According to r2SCAN meta-GGA, TmCo6Si4 [No. 187] (remark: 4f moments left out; the magnetic order is undecided) has a maximum on-site magnetic moment of 0.58 μB, a spontaneous magnetization of 0.00 T, a magnitude of the spin polarization at the Fermi level of 0.00 % and a ferromagnetic stabilization energy relative to the lowest competing magnetic order of -4 meV per magnetic atom.